DFT results

We ran r²SCAN on SnPbP2S6 in P21 and found that its density is 4.05 g/cm³, its energy above competing phases is 6 meV/atom and its cohesive energy is 3.52 eV/atom.
When In3AgAs2S2 in P-4m2 is calculated with HSE06+D3, the energy of formation is -0.38 eV/atom.